Compound, System, Theory, Remark, log10[r_uptake(bare Si)/r_uptake(SiOCH)] at 400 °C, log10[r_uptake(bare Si)/r_uptake(SiOCH)] at 500 °C, log10[r_uptake(bare Si)/r_uptake(SiOCH)] at 600 °C
"bare Si(100), with buckled dimers (p(2×2)) versus methylated amorphous SiO2 (a model of SiOCH), with 2.8 Si-CH3 and 1.4 OH per nm²", "initial uptake of PCl3 with no inhibitor, precursor at 10 Pa", transition-state theory on rev-vdW-DF2//r2SCAN+rVV10 (no better than guessing on published processes), "this method missed its lab check on sticking probabilities; first steps on ideal surfaces, not a film's selectivity; one patch of a glass that a learned potential made; the slab may have a lower form; this approach missed its lab check on selectivity; uptake on bare Si may be too high", 11.5, 10.5, 9.5